First-principles data

InGa7As2Sb6 (P1), neutral Ga vacancy (site 6 of 7), 32-atom cell, from the pure elements by HSE (remark: doubtful: it includes the strain energy of another functional's geometry) → E_form 3.27 eV
NbOBr2, vanadium replacing Nb in a sheet, 1 in 8 by HISS+SOC → ionization potential 6.74 eV
Al4Cd3PtSr2 (#115) by PET-MAD-S 1.6 (machine-learned potential) → average volume per atom 22.9 Å³/atom
SnAs, nanosheet by r2SCAN+SOC → ionization potential 5.50 eV
Nb2TaZr3N6 (#156), W replacing Nb (site 2 of 2), 1 in 8 by HSE → density of states within about 0.4 eV of the Fermi energy 0.246 states/eV per atom
NiSn6Bi (C2/m), (110) surface, 3.4 Å film by r²SCAN (remark: doubtful) → electron work function 4.53 eV
Ga2Ag2GeO6 (#12) by revTPSS → reciprocal of the direction-averaged inverse hole effective mass 1.830 m₀
UBaSi2O8 (#63), Ga replacing Si, 1 in 4 by PBEsol+U → theoretical largest energy gap near the Fermi level 3.296 eV, theoretical highest occupied to lowest unoccupied eigenvalue gap 0.000 eV
Zn4Ni5Cr (#123), (110) surface, 7.3 Å film by HSE (remark: doubtful) → density of states within about 0.2 eV of the Fermi energy 0.282 states/eV per atom
Zn5Pd2, (100) slab, about 13 Å thick by HSE → theoretical band-gap energy 0.00 eV
Ga2Pt2Ba (#139), La replacing Ba, 1 in 5 by HISS → density of states within about 0.4 eV of the Fermi energy 0.464 states/eV per atom
Cu2LuSi2 (#139), (100) surface, 7.7 Å film by r²SCAN → surface energy γ 1.83 J m-2
CrCdTlCl6 (#149) by GGA-PBEsol → average volume per atom 27.6 Å³/atom
W5Ta3 (#123), (110) surface, 11.3 Å film by r2SCAN+SOC (remark: doubtful: it includes the strain energy of another functional's geometry) → surface energy γ 3.25 J m-2
ZnCu2AuY4 (#166), (10-10) surface, 4.3 Å film by r²SCAN → nearest-neighbor distance averaged over all atoms 2.805 Å, slab thickness between the outermost nuclei 3.043 Å, shortest interatomic distance 2.664 Å
Ba3Sr3Ca8 (P-1), neutral Ca vacancy (next to 2 Ba, 6 Ca and 4 Sr), 28-atom cell by r²SCAN → density of states within about 0.4 eV of the Fermi energy 1.291 states/eV per atom